Simulation summary

Calculations on interstitial Ca in diamond cubic Si in Fd-3m (charge +1, spin 1/2, about C3v symmetry, nucleus: Si with 4 Si at 2.34 to 2.49 Å and 1 Ca at 2.81 Å, 2.81 Å from the atom with the most spin, mean of 3 alike) with r²SCAN on HSE06 geometries (remark: probably depends on the cell's size; the isotropic part lacks core polarization) yield a ²⁹Si isotropic hyperfine coupling constant of 2.24 MHz and a silicon-29 dipolar hyperfine coupling constant (A∥ − A_iso)/2 of -1.33 MHz.